{"formula": "Ba2 Ga1 N1 Sb1", "sg": "P2_1/m", "xc": "r2SCAN+rVV10", "cell volume per atom [Å^3/atom]": 28}
{"formula": "N5 Np1 Ra4", "sg": "I4", "xc": "DFT (r2SCAN)", "m_e* in the ab plane [m0]": 4.1, "conduction-band effective mass along c [m0]": 8.1}
{"formula": "Mg3InSn", "sg": "P21/m", "xc": "DFT (r2SCAN)", "ε″ (interband, 3 eV)": 7.2, "ε″ (interband, 5 eV)": 1.3}
{"formula": "Cu3 Ni1", "sg": "P-6m2", "xc": "DFT (r2SCAN)", "antiferromagnetic ordering temperature [K]": 59, "T_ord (mean field) [K]": 116, "Weiss constant θ [K]": 114, "magnon bandwidth [meV]": 354}